First-principles data

Calculations on P on Te's site in ZnTe (F-43m) (charge -1) with DFT-r2SCAN yield a distance from P to Zn (the 4 nearest Zn) of 2.32 Å and a stretching force constant between P and Zn (the 4 nearest Zn) of 6.1 eV/Å².